DFT results

formula	system	functional	remark	thermodynamic threshold (T = 0 K) [eV]
gas-phase dissociative electron attachment e⁻ + Hf(CH2Ph)Cl3 → Hf(CH2Ph)Cl2⁻ (rearranged) + Cl	-	PBE0-D3(BJ)//ωB97X-D3(BJ)	not checked against measurements	3.40
the gas-phase dissociative ionization e⁻ + CH3CF2CH3 → CH3CF2 + CH3⁺ + 2 e⁻	parent molecule: 2,2-difluoropropane	B2GP-PLYP-D3(BJ)//ωB97X-D3(BJ)	this method's mean absolute error is over its lab check's limit	13.73
the gas-phase dissociative ionization e⁻ + MgCp(NCO) → Mg(NCO)⁺ + Cp + 2 e⁻	-	ωB97M-V//ωB97X-D3(BJ)	not checked against measurements	11.33
the gas-phase dissociative electron attachment e⁻ + RhBr(CO)2 → Rh(CO)2⁻ + Br	-	ωB97M-V//ωB97X-D3(BJ)	not checked against measurements	1.28
gas-phase dissociative electron attachment e⁻ + AlCl2(NMe2) → AlCl2 + NMe2⁻	-	B2GP-PLYP-D3(BJ)//ωB97X-D3(BJ)	not checked against measurements	3.55
gas-phase dissociative electron attachment e⁻ + InMe(NCO) → InMe + NCO⁻	-	ωB97M-V//ωB97X-D3(BJ)	not checked against measurements	-0.91
reaction SiO<sub>2</sub>(g) + e⁻ → SiO⁺(g) + O⁻(g) + e⁻	-	B2GP-PLYP-D3(BJ)//ωB97X-D3(BJ)	not checked against measurements	14.60
electron-induced loss of a singly charged fluorine cation from gas-phase SiHFClI leaving neutral SiHClI and 2 free electrons	-	ωB97M-V//ωB97X-D3(BJ)	not checked against measurements	23.93
OH⁻ + GaCl<sub>2</sub> fragmentation channel in DEA to gaseous GaCl<sub>2</sub>(OH)	-	ωB97M-V//ωB97X-D3(BJ)	not checked against measurements	2.48
cleavage of the AsH<sub>2</sub>–vinyl bond upon electron attachment to the isolated molecule to give AsH<sub>2</sub> and the C<sub>2</sub>H<sub>3</sub>⁻ anion	-	r2SCAN-D4//ωB97X-D3(BJ)	not checked against measurements	2.35
reaction MgCl(NH<sub>2</sub>)(g) + e⁻ → Mg(NH<sub>2</sub>)⁺(g) + Cl⁻(g) + e⁻	-	B2GP-PLYP-D3(BJ)//ωB97X-D3(BJ)	not checked against measurements	8.40
the gas-phase dissociative electron attachment e⁻ + ZnCl2(PMe3) → ZnCl2⁻ + PMe3	-	r2SCAN-D4//ωB97X-D3(BJ)	not checked against measurements	-0.07